According to r2SCAN+rVV10, CrRu2MoN4 (space group P3m1) has a DOS within ~0.2 eV of EF of 0.682 states/eV per atom.

According to DFT-r2SCAN, antiperovskite Sr3SnO (space group Pm-3m) (-3% biaxial strain in the (001) plane) has an atomic volume of 26.1 Å³ per atom.

At the DFT-HSE06 level, Ag2VPO6 (space group C2/m, no. 12) (+1% biaxial strain in the (100) plane) shows a longest V bond length in the first coordination shell of 1.675 angstrom and a strain perpendicular to the (100) plane of -0.614 %.

At the DFT-r2SCAN level, Hf5Cr (space group Cmmm, no. 65) shows a DOS within ~0.2 eV of EF of 1.092 states/eV per atom.

At the MEAM (force field) level, Co5Al (space group P-62m, no. 189) shows an atomic volume of 11.6 Å³ per atom.

According to DFT-HSE06, PbSn2ZnTe4 (space group P4mm, no. 99) (at 6 GPa) has a DOS within ~0.2 eV of EF of 0.124 states/eV per atom.

At the rSCAN level, a free-standing 2D crystal of PbI2 (lead iodide) (-1% biaxial strain in its plane) shows an orientationally averaged effective hole mass (harmonic average) of 1.187 m0, a total energy per atom referenced to zero strain of 0.783 meV atom⁻¹ and a mean normal membrane stress (tension positive) of -0.205 N/m.

According to r2SCAN+D3(BJ), Ti8SnGeN4O2 (space group Imm2, no. 44) (-2.4% biaxial strain in the (001) plane) has a DOS within ~0.4 eV of EF of 0.479 states/eV per atom.

At the DFT-r2SCAN level, Nb6PdGa (space group P3, no. 143) shows a density of 8.860 g/cm^3, an avg. NN distance rNN of 2.636 angstrom, an a-axis lattice constant of 7.301 angstrom and a cell length c of 8.935 angstrom.

At the MACE-MPA-0 (machine-learned potential) level, Rb2CuTlF6 (space group Fm-3m) shows an atomic volume of 17.5 Å³ per atom.

At the rev-vdW-DF2 level, Ir7Sn (space group Fm-3m) shows a transverse acoustic velocity vT in polycrystalline form of 2.924 km/s and a Debye characteristic temperature from elastic data of 392.7 K.

According to DFT-r2SCAN, Y4AsSb2Se (space group P2/m) has a bulk modulus of 72 GPa.

According to DFT-HSE06, Ba2Ge2AsP3 (space group C2, no. 5) (+1.6% uniaxial strain along [001]) has an a-axis lattice constant of 10.81 angstrom, a unit cell dimension b of 7.182 angstrom, a cell length c of 7.390 angstrom, a density of 4.585 g/cm^3, an avg. NN distance rNN of 2.566 angstrom and a smallest first-neighbour distance of phosphorus of 2.331 angstrom.

According to DFT-PBEsol, Cu2MnZrS4 (space group Fmm2, no. 42) has a CBM effective mass of 0.89 m0.

At the DFT-HSE06 level, TiIr2Ga (space group I4/mmm) (remark: without LO-TO splitting) shows a top zone-centre optical mode of 277 cm-1.

According to DFT-PBEsol, HfGeSi4N8 (space group Pm, no. 6) has a calculated direct band gap of 2.899 eV.